DFT results

PBE+D3(BJ) gives a neutral Se-on-Ga antisite (site 1 of 2) in γ-GaSe (R3m) (under +2% of biaxial strain in the (0001) plane, 28-atom cell, Se-rich) a ΔE_f of 1.3 eV. r2SCAN predicts that a neutral N vacancy (site 8 of 8) in Ge2SiN4 (Pm) (42-atom cell, from the pure elements) has a ΔE_f of 4.9 eV. PBE predicts that the point defect Zn_{Cd}⁰ (site 1 of 3) in Cd3ZnS2Se2 (R3m, rhombohedral) (pure-element reservoirs, 32-atom supercell) (remark: doubtful: it includes the strain energy of another functional's geometry) has a ΔE_f of -0.3 eV. MACE-MPA-0+D3(BJ) (machine-learned potential) predicts that a neutral Ga vacancy (site 1 of 2) in InGa2N3 (P63mc) (36-atom cell, from the pure elements) has a ΔE_f of 7.0 eV. PET-OMAD-S (machine-learned potential) predicts that the point defect V_{C}⁰ (next to 6 Ta) in Ta2NbC3 (P-3m1, trigonal) (pure-element reservoirs, 24-atom supercell) has a ΔE_f of 0.5 eV. PBEsol predicts that the point defect W_{Ti}⁰ (site 2 of 2) in Ti3WSi8 (C2, monoclinic) (pure-element reservoirs, 36-atom supercell) has a ΔE_f of 2.0 eV. PET-OMat-S (machine-learned potential) predicts that a neutral Zn-on-Cd antisite (site 3 of 3) in CdZnS2 (P3m1) (36-atom cell, from the pure elements) has a ΔE_f of -0.4 eV. PET-OMat-S (machine-learned potential) predicts that the point defect V_{Se}⁰ (next to 2 Sn and 1 Ti) in TiSnSe2Te2 (Pm, monoclinic) (pure-element reservoirs, 24-atom supercell) (remark: doubtful: it includes the strain energy of another functional's geometry) has a ΔE_f of 0.9 eV.